DFT results

1. unsupported (110) slab of rutile TiO2 (space group P42/mnm) containing 6 cation layers, 2×1, no adsorbates, 2 Sc_Ti + 1 V_O / 38 Å², dopants in the outermost cation layer: PBEsol on r2SCAN+rVV10 geometries (remark: not checked against measurements) solution energy (taking up bixbyite Sc2O3 and giving off rutile TiO2) 0.728 eV per Sc, change in the vacuum level difference across the slab relative to the undoped slab (surface closer to the dopants minus surface farther away) -0.63 eV
2. free-standing (-111) slab of monoclinic (P21/c) HfO2 with 6 cation layers, Hf-site Sc doping in the second metal layer, 2 Sc and 1 vacant O site per 44 Å² of film, uncapped: r2SCAN+rVV10 (remark: not checked against measurements; includes a move of the O vacancy to the surface) Sc doping energy relative to bixbyite Sc2O3 as reactant and monoclinic HfO2 as product 0.445 eV per Sc, change in the vacuum level difference across the slab relative to the undoped slab (surface closer to the dopants minus surface farther away) -0.72 eV